## oxygen vacancy in the O-enriched (+5.6 O/nm²) TiN(111)/o-Hf0.5Zr0.5O2/TiN(111) heterostructure, in orthorhombic Hf0.5Zr0.5O2, 6.3 Å from the outermost electrode plane at interface 1, site coordinated by 2 Hf and 2 Zr, 6.3×10¹³ cm⁻²
r2SCAN results
remark: one site in one model; the oxide holds a little charge at the Fermi level
charge state at the electrode's Fermi level: -2 e